First-principles data

Calculations on RhCl(PF3)2 adsorbed on Rh(111) precovered with 15.9 Zn per nm² (1.57 nm² cell) with rev-vdW-DF2 (remark: this method missed its lab check on clean surfaces; it may split as it lands) yield an adsorption energy ΔE_ads (exothermic negative) of -2.61 eV and a change in adsorbate binding energy from the clean surface (positive = weakened, negative = strengthened) of 0.72 eV. With rev-vdW-DF2//r2SCAN+rVV10, we obtain for EtSH adsorbed on amorphous Si3N4 with 4.3 F and 4.3 NH per nm² (intact molecule, surface coverage 0.86 nm^-2) (remark: not checked against measurements; one small patch, and a learned potential made the glass; the surface is metastable, as it has a lower form) an adsorbate binding energy Eb (more negative = stronger binding) of -0.53 eV. Calculations on HCl adsorbed on the O-precovered (14.5 nm⁻²), Si-terminated (112) surface of tetragonal WSi2 (1.24 nm² surface supercell) with rev-vdW-DF2 (remark: this method missed its lab check on clean surfaces; the surface itself rearranges; an adsorbed state may be short-lived; only a state on top of the layer, and a chemisorbed one may have been missed; the layer has a lower arrangement that the search missed; may include a further rebuilding of the surface) yield an adsorption energy ΔE_ads (exothermic negative) of -0.26 eV. Calculations on cyclo[C(CH3)(SiCl3)CHCHCHCH] adsorbate on the Sc/Si-terminated (010) surface of ScSi (axis setting c < a < b) with RPBE//rev-vdW-DF2 (remark: the same calculation in rev-vdW-DF2 missed its lab check; some starts fell apart, so it may be short-lived) yield an adsorption energy ΔE_ads (exothermic negative) of 0.17 eV and a formation energy with CH4(g), SiH4(g), HCl(g) and H2(g) as reference species of 5.54 eV. Calculations on cyclo[CH2CH2CH2CH2CH2] adsorbed on Al/Cu-terminated η2-CuAl(001) (axes b < c < a) with rev-vdW-DF2 (remark: this method missed its lab check) yield an adsorption energy ΔE_ads (exothermic negative) of -0.42 eV and a formation energy with CH4(g) and H2(g) as reference states of 3.04 eV. With rev-vdW-DF2//r2SCAN+rVV10, we obtain for pyridine adsorbed on Si(111), with one OH on each top Si atom (intact molecule, surface coverage 0.87 nm^-2) (remark: not checked against measurements; an idealized termination) an adsorbate binding energy Eb (more negative = stronger binding) of -0.67 eV. Calculations on HBr adsorbed on bare 4H-SiC(11-20) (coverage 0.93 per nm², intact) with ωB97M-V//r2SCAN+rVV10 (remark: the same calculation in r2SCAN+rVV10 missed its lab check; at best metastable, as a reacted form is lower in r2SCAN+rVV10) yield an adsorbate binding energy Eb (more negative = stronger binding) of -0.60 eV. Calculations on PH3 adsorbed on the hydroxylated (-111) surface of monoclinic ZrO2 carrying 2.3 terminal OH, 2.3 bridging OH and 2.3 H2O per nm² (intact molecule, surface coverage 0.75 nm^-2) with HSE06-D3//r2SCAN+rVV10 (remark: not checked against measurements) yield an adsorbate binding energy Eb (more negative = stronger binding) of -0.75 eV. With RPBE//rev-vdW-DF2, we obtain for cyclo[CH2CH2CH2CH2CH2CH2CHCH] adsorbed on Ir(100) (remark: the same calculation in rev-vdW-DF2 missed its lab check) an adsorption energy ΔE_ads (exothermic negative) of -0.61 eV and a formation energy with CH4(g) and H2(g) as reference states of 7.46 eV. With r2SCAN+rVV10//rev-vdW-DF2, we obtain for RuF5 on Al-terminated RuAl(100) with 5.6 preadsorbed CH3 per nm² (1.07 nm² surface supercell) (remark: the same calculation in rev-vdW-DF2 missed its lab check on clean surfaces; the layer rearranges into a higher form than its reference, and a lower one may exist) an adsorption energy ΔE_ads (exothermic negative) of -7.74 eV. With ωB97M-V//r2SCAN+rVV10, we obtain for Si2Cl6 on clean AlN(10-10) (intact molecule, surface coverage 1.08 nm^-2) (remark: not checked against measurements; at best metastable, as a reacted form is lower in r2SCAN+rVV10) an adsorbate binding energy Eb (more negative = stronger binding) of -1.26 eV. With rev-vdW-DF2//r2SCAN+rVV10, we obtain for N2H4 on an a-HfO2 slab with a surface density of 6.7 F per nm² (intact molecule, surface coverage 0.84 nm^-2) (remark: not checked against measurements; one small patch, and a learned potential made the glass; the surface is metastable, as it has a lower form; a bond of the surface opens) an adsorbate binding energy Eb (more negative = stronger binding) of -1.66 eV. With r2SCAN+rVV10//rev-vdW-DF2, we obtain for Si3H8 adsorbed on Si-terminated NbSi2(10-12) precovered with 16.3 F per nm² (1.53 nm² cell) (remark: the same calculation in rev-vdW-DF2 missed its lab check on clean surfaces; the surface itself rearranges; the layer rearranges into a lower form than its reference; it may split as it lands; the layer has a lower arrangement that the search missed; may include a further rebuilding of the surface) an adsorption energy ΔE_ads (exothermic negative) of -0.33 eV. With rev-vdW-DF2, we obtain for octafluorocyclobutane adsorbed on bare Cu(100) (intact molecule, surface coverage 0.99 nm^-2) (remark: the same calculation in r2SCAN+rVV10 missed its lab check) an adsorbate binding energy Eb (more negative = stronger binding) of -0.26 eV. With RPBE-D3//r2SCAN+rVV10, we obtain for CHF3 adsorbed on hydroxylated wurtzite ZnO(0001), with 5.6 bridging OH per nm² (coverage 0.92 per nm², intact) (remark: not checked against measurements; the slab has an unscreened polarization field; a bond of the surface opens) an adsorbate binding energy Eb (more negative = stronger binding) of -0.38 eV. With ωB97M-V//r2SCAN+rVV10, we obtain for SiH2Cl2 adsorbed on amorphous Ta2O5 with 4.7 OH per nm² (coverage 0.79 per nm², intact) (remark: not checked against measurements; one small patch, and a learned potential made the glass; the surface is metastable, as it has a lower form; at best metastable, as a reacted form is lower in r2SCAN+rVV10) an adsorbate binding energy Eb (more negative = stronger binding) of -0.96 eV. Calculations on RuCp2 adsorbed on bare Pt(111) (coverage 0.94 per nm², intact) with r2SCAN+rVV10 (remark: this method missed its lab check; the program warned about an electronic state; partly dissociated, with a bond stretched by over 18%) yield an adsorbate binding energy Eb (more negative = stronger binding) of -2.27 eV. Calculations on MoCl4 adsorbed on the I-precovered (5.6 nm⁻²), Si-terminated (112) surface of tetragonal MoSi2 (1.24 nm² surface supercell) with optB88-vdW//rev-vdW-DF2 (remark: the same calculation in rev-vdW-DF2 missed its lab check on clean surfaces; the surface itself rearranges; the layer rearranges into a higher form than its reference, and a lower one may exist; the search may have missed a lower arrangement of the layer) yield an adsorption energy ΔE_ads (exothermic negative) of -0.57 eV. With rev-vdW-DF2, we obtain for HCOOH adsorbed on ethylbenzene-precovered Ru(10-15) (1.8 PhEt/nm²) (1.69 nm² cell, PhEt: ethylbenzene) (remark: this method missed its lab check on clean surfaces; an adsorbed state may be short-lived) an adsorption energy ΔE_ads (exothermic negative) of -1.23 eV. With RPBE-D3//r2SCAN+rVV10, we obtain for NH2 adsorbed on GaN(0001), with H on three in four of the top Ga atoms (coverage 0.95 per nm², intact) (remark: not checked against measurements; the slab has an unscreened polarization field; at best metastable, as a reacted form is lower in r2SCAN+rVV10) an adsorbate binding energy Eb (more negative = stronger binding) of -1.57 eV. Calculations on pyridine adsorbed on bare α-Al2O3(1-102) (intact molecule, surface coverage 0.82 nm^-2) with HSE06-D3//r2SCAN+rVV10 yield an adsorbate binding energy Eb (more negative = stronger binding) of -1.85 eV. With RPBE//rev-vdW-DF2, we obtain for Ni(dmap)2 adsorbed on Ni/Si-terminated NiSi(111) precovered with 3.9 CH3 per nm² (1.54 nm² cell, dmap: 1-dimethylamino-2-propoxide) (remark: the same calculation in rev-vdW-DF2 missed its lab check on clean surfaces; a bond is so stretched that an adsorbate may be little more than its pieces) an adsorption energy ΔE_ads (exothermic negative) of -0.04 eV. With HSE06-D3//r2SCAN+rVV10, we obtain for CO on clean tetragonal SrTiO3(001) with an outermost SrO layer (intact molecule, surface coverage 0.83 nm^-2) (remark: the real surface's reconstruction is left out; a bond of the surface opens) an adsorbate binding energy Eb (more negative = stronger binding) of -1.26 eV. With ωB97M-V//r2SCAN+rVV10, we obtain for WF6 adsorbed on α-quartz SiO2(10-10) with 7.6 vicinal silanols per nm² (intact molecule, surface coverage 0.76 nm^-2) (remark: the same calculation in r2SCAN+rVV10 missed its lab check) an adsorbate binding energy Eb (more negative = stronger binding) of -0.36 eV.